DFT results

Task: estimate the RPBE//r²SCAN+rVV10 result for the etch step (*Si)3Si• + HCl(g) → (*Si)3SiCl + H(g) (the dangling bond taking Cl from HCl) on Si(111), with one H on each top Si atom (1.15 nm² cell) (remark: not checked against measurements).
Answer: E_ads = E(surface + reactant) − E(surface) − E(reactant) -0.03 eV, overall reaction energy (isolated reactants to isolated products) 0.58 eV, reaction energy from separated reactants to adsorbed products 0.61 eV and E_des of the gaseous product -0.03 eV

Task: estimate the r²SCAN+rVV10 result for the reaction O-H* + Si(OEt)4 → O-Si(OEt)3* + EtOH (first ligand exchange) on SiO2(101) surface (α-cristobalite) bearing 4.9 OH/nm² as single silanols (in-plane supercell area 1.63 nm²) (remark: not checked against measurements).
Answer: adsorption energy before reaction, E(adsorbed) − E(separated) -1.31 eV, reaction energy ΔE, separated reactants → separated products -0.89 eV, reaction energy from separated reactants to separated products, best site found -1.06 eV, reaction energy from separated reactants to adsorbed products, before desorption -1.44 eV and ΔE_des of the gaseous product 0.55 eV